DFT results

1. alpha-quartz SiO2 (P3221), carbon atom occupying an oxygen lattice site adjacent to a carbon atom occupying an oxygen lattice site, charge +1, spin 1/2, about C1 symmetry, nucleus: Si with 2 O at 1.57 Å and 2 C at 1.82 to 1.87 Å, 1.87 Å from the atom with the most spin: PBEsol on HSE06 geometries (remark: this charge is never the stable one; the isotropic part lacks core polarization) isotropic ²⁹Si hyperfine coupling a -7.92 MHz, axial ²⁹Si hyperfine coupling b (A∥ = a + 2b) -34.8 MHz
2. sinoite (Si2N2O), silicon-site vacancy, charge -3, spin 1/2, about C1 symmetry, nucleus: Si with 3 N at 1.63 to 1.77 Å and 1 O at 1.65 Å, 3.01 Å from the atom with the most spin: PBEsol on HSE06 geometries (remark: the isotropic part lacks core polarization) isotropic ²⁹Si hyperfine coupling a 11.5 MHz, axial ²⁹Si hyperfine coupling b (A∥ = a + 2b) 0.72 MHz